Simulation summary

Within optB88-vdW//r2SCAN+rVV10, the reaction O-[C2H6ClSi]* + MoO2Cl2 → O-MoOCl2(O[C2H6ClSi])* at a full inhibitor layer of dichlorodimethylsilane (bound by SiMe2Cl2 + H* → SiC2H6Cl* + HCl; 2.8 per nm²), less one molecule per cell, on a-SiO2 with a surface OH coverage of 4.1 per nm² (1.45 nm² cell) (remark: not checked against measurements; one patch of a glass that a learned potential made; the slab has a lower form) is found to have an energy change of reaction from isolated reactants to adsorbed products of -0.54 eV. Within r2SCAN+rVV10, the reaction Si-N + HF → Si-F + H-N of one molecule with one Si-N bond in Si2N2O (amorphous) (lowest found in a search over such bonds) (remark: this method missed its lab check on reaction energies; a learned potential made the glass; the attacked bond doesn't fully break) is found to have an energy of reaction from the separated gas molecule and glass, negative when energetically favored of -1.53 eV. Within r2SCAN+rVV10//rev-vdW-DF2, SiF2(CH3)2* → SiF(CH3)2* + F* on Mo(110) (remark: not checked against measurements) is found to have a reaction energy with each species adsorbed separately of -0.69 eV. the reaction CCCCC* → CCCC* + C* on Si-terminated Mo3Si(110) was studied in optB88-vdW//rev-vdW-DF2 (remark: not checked against measurements), where its reaction energy with each species adsorbed separately equals 1.01 eV. Within optB88-vdW//rev-vdW-DF2, Mo(NH)F6* → Mo(NH)F5* + F* on the Mo/N-terminated β-Mo2N(001) surface (remark: this method puts whole depositions too far uphill) is found to have a reaction energy with each species adsorbed separately of -1.34 eV. Within r2SCAN+rVV10//rev-vdW-DF2, the splitting of molecularly adsorbed P2 into 2 P adatoms on the Si-terminated IrSi(011) facet (axes ordered b < a < c) (remark: not checked against measurements) is found to have a reaction energy with each species adsorbed separately of 0.16 eV. The reaction C4H12NOSi* + H2O → C4H13NOSi + OH* at a full inhibitor layer of bis(dimethylamino)dimethylsilane (bound by SiMe2(NMe2)2 + H* → SiC4H12N* + C2H7N; 3.1 per nm²) on a-Ta2O5 with a surface OH coverage of 4.7 per nm² (1.27 nm² cell) was studied in r2SCAN+rVV10 (remark: this method missed its lab check on layers' densities and losses; one patch of a glass that a learned potential made; the slab has a lower form), where its energy change of reaction from isolated reactants to adsorbed products equals 0.49 eV, its reaction energy including product desorption, relative to the separated reactants equals 1.19 eV and its by-product desorption energy equals 0.71 eV. Within r2SCAN+rVV10//rev-vdW-DF2, the surface reaction AlH(CH3)2F* + RuF4* ⟶ Al(CH3)2F* + RuHF4* on the Al-terminated RuAl(100) slab (remark: this method puts whole depositions too far uphill) is found to have a reaction energy with each species adsorbed separately of 0.62 eV. The reaction O-H* + Ru(PhEt)(Et-chd) → O-Ru(PhEt)(Et-chd·H)* (Ru(PhEt)(Et-chd) = (1-ethyl-1,4-cyclohexadiene)(ethylbenzene)ruthenium) on amorphous TiO2 with 4.1 OH per nm² (1.46 nm² cell) was studied in rev-vdW-DF2//r2SCAN+rVV10 (remark: not checked against measurements; one patch of a glass that a learned potential made), where its adsorbed-product state energy with respect to the isolated reactants (with annealing of the surface) equals -1.34 eV. Within r2SCAN+rVV10//rev-vdW-DF2, the reaction Cu(Me-amd)* + O* → Cu(CH3NC(CH3)NCH2)* + OH* on Cu(111) (Me-amd: N,N'-dimethylacetamidinate) (remark: this method puts whole depositions too far uphill) is found to have a reaction energy with each species adsorbed separately of -0.05 eV. Within rev-vdW-DF2, CH2C(C)O* dissociation into CH2CO* and C* on Rh(111) (remark: not checked against measurements) is found to have a reaction energy with each species adsorbed separately of -0.29 eV. Al(CH3)ClF_ads → Al(CH3)F_ads + Cl_ads on aluminum-terminated Al3Ta(110) was studied in optB88-vdW//rev-vdW-DF2 (remark: this method puts whole depositions too far uphill), where its reaction energy with each species adsorbed separately equals 0.52 eV. the elementary step CH3CH2CH3* → CH3CH2CH2* + H* on the Si-terminated (210) surface of HfSi (cell with b < c < a) was studied in optB88-vdW//rev-vdW-DF2 (remark: not checked against measurements), where its reaction energy with each species adsorbed separately equals 0.64 eV. Within rev-vdW-DF2, CH3C(C)C(CH)O* → CH3C(C)CO* + CH* on Ru(0001) (remark: not checked against measurements) is found to have a reaction energy with each species adsorbed separately of -0.62 eV. Within RPBE//rev-vdW-DF2, the reaction Ti(N(CH3)2)2(NH2)Cl2* → Ti(N(CH3)2)2(NH2)Cl* + Cl* on N/Ti-terminated TiN(100) (remark: this method puts whole depositions too far uphill) is found to have a reaction energy with each species adsorbed separately of -0.17 eV. Within HSE06-D3(BJ)//r2SCAN+rVV10, the etch step (*Si)(*SiH)SiCl2 → the surface without it + SiCl2(g) (SiCl2 leaving; once the site has reacted with 1 HCl) on Si(110), with one H on each top Si atom (1.25 nm² cell) (remark: r2SCAN+rVV10 missed its lab check on desorption) is found to have a reaction energy for infinitely separated products of 1.77 eV and a desorption energy of the gas-phase product of 0.57 eV. the reaction C2H4* → CH2CH* + H* on W(110) was studied in optB88-vdW//rev-vdW-DF2 (remark: not checked against measurements), where its reaction energy with each species adsorbed separately equals -0.61 eV. The reaction Hf(NMe2)4 → HfC8H24N4(H)* (in which the surface's O-H bond parts, with what it took from the surface in brackets; Hf(NMe2)4 = tetrakis(dimethylamido)hafnium) at a full inhibitor layer of butylamine (bound by BuNH2 + OH* → C4H10N* + H2O; 4.2 per nm²), less one molecule per cell, on amorphous HfO2 with 6.7 OH per nm² (1.19 nm² cell) was studied in r2SCAN+rVV10 (remark: not checked against measurements; one patch of a glass that a learned potential made), where its energy change of reaction from isolated reactants to adsorbed products equals -1.00 eV. Within RPBE//rev-vdW-DF2, the reaction H2O* + Cl* → HCl* + OH* on Si-terminated Mo5Si3(110) (remark: not checked against measurements) is found to have a reaction energy with each species adsorbed separately of 0.63 eV. SiBr2N(CH3)2_ads → SiBrN(CH3)2_ads + Br_ads on silicon-terminated TaSi2(10-12) was studied in optB88-vdW//rev-vdW-DF2 (remark: not checked against measurements), where its reaction energy with each species adsorbed separately equals -0.29 eV. Within RPBE//rev-vdW-DF2, the reaction cyclo[CH2CH2CH2CH2CH]* → cyclo[CH2CH2CH2CHCH]* + H* on Si-terminated C49-TiSi2(021) (axes a < c < b) (remark: not checked against measurements) is found to have a reaction energy with each species adsorbed separately of 0.28 eV. Within r2SCAN+rVV10, the reaction [C2H5O]* + MoCl5 → Cl* + [C2H5O]MoCl4 at a full inhibitor layer of ethanol (bound by EtOH + OH* → C2H5O* + H2O; 5.4 per nm²) on amorphous Al2O3 with 7.2 OH per nm² (1.11 nm² cell) (remark: not checked against measurements; in the adsorbed product the ligand only bridges to the surface; one patch of a glass that a learned potential made; the slab has a lower form) is found to have an energy change of reaction from isolated reactants to adsorbed products of -1.78 eV. The reaction SiMe3* → SiMe2* + Me* (further dissociation; following SiMe3(NMe2) → SiMe3* + NMe2*; the grafted Si is bonded to one Ir of the surface) on clean Ir(111) (1.02 nm² cell) was studied in r2SCAN+rVV10 (remark: not checked against measurements), where its reaction energy equals -0.09 eV and its ΔEr (product at best site found) equals -0.45 eV. the reaction MoHCp2* → MoH(Cp)* + (Cp)* on Si-terminated tetragonal MoSi2(112) was studied in optB88-vdW//rev-vdW-DF2 (remark: this method puts whole depositions too far uphill; the surface itself rearranges), where its reaction energy with each species adsorbed separately equals -1.36 eV. Within optB88-vdW//rev-vdW-DF2, SiHI2_ads → SiI2_ads + H_ads on silicon-terminated CoSi2(111) (remark: not checked against measurements) is found to have a reaction energy with each species adsorbed separately of -0.14 eV. the reaction Ta(N(CH3)2)* → Ta(CH3NCH2)* + H* on N-terminated ε-TaN(10-11) was studied in r2SCAN+rVV10//rev-vdW-DF2 (remark: this method puts whole depositions too far uphill), where its reaction energy with each species adsorbed separately equals -1.16 eV. Within rev-vdW-DF2//r2SCAN+rVV10, the reaction [C6H5N]H* + MoO2Cl2 → [C6H5N]MoO2Cl* + HCl at a full inhibitor layer of aniline (bound by aniline → C6H6N* + ½ H2; 2.0 per nm²) on clean Co(0001) (1.47 nm² cell) (remark: not checked against measurements; the separated products may be too high) is found to have a reaction energy including product desorption, relative to the separated reactants of -1.08 eV. CH3NC(CH2)NCH3_ads → CH3NC(CH2)NCH2_ads + H_ads on silicon-terminated NiSi2(111) was studied in r2SCAN+rVV10//rev-vdW-DF2 (remark: not checked against measurements), where its reaction energy with each species adsorbed separately equals 0.18 eV. The reaction Si-O + CH3OH → Si-OCH3 + H-O of one molecule with one Si-O bond in organosilicate glass (SiCOH) with two methyl groups to three Si (modelled as Si27C18O45H54) (at one 1.62 Å bond picked as typical, with the attacked Si bonded to 4 O, and the leaving O to 2 Si at an angle of 145° to the bond) was studied in r2SCAN+rVV10 (remark: this method missed its lab check on reaction energies; the glass is a bond-switching model), where its energy of reaction from the separated gas molecule and glass, negative when energetically favored equals 0.06 eV. Within HSE06-D3(BJ)//r2SCAN+rVV10, the etch step (*Ge)SiCl3 + *Ge-Cl → *Ge-*Ge + SiCl4(g), where the two that stay were already bonded before the step (SiCl4 leaving, with a neighbour's Cl; once the site has reacted with 2 HCl) on Si0.5Ge0.5(100)-(2×1), with one Cl on each dimer atom (at the Si that starts bonded to Cl at 2.03, Cl at 2.03, Cl at 2.04 and Ge at 2.43 Å, whose 2.43 Å bond breaks, 1.22 nm² cell) (remark: r2SCAN+rVV10 missed its lab check on desorption; includes the strain of a crowded layer; may include the relief of strain in an etched pit; one random arrangement of the alloy) is found to have a reaction energy for infinitely separated products of 0.98 eV. The reaction Ru(cymene)(chd) → Ru(cymene)* + chd (Ru(cymene)(chd) = (1,3-cyclohexadiene)(p-cymene)ruthenium) on OH- and NH-terminated β-Si3N4(0001) (6.0 OH/nm², 6.0 NH/nm²) (1.50 nm² cell) was studied in HSE06-D3(BJ)//r2SCAN+rVV10 (remark: not checked against measurements; the slab has a lower form), where its reaction energy including product desorption, relative to the separated reactants equals 2.47 eV.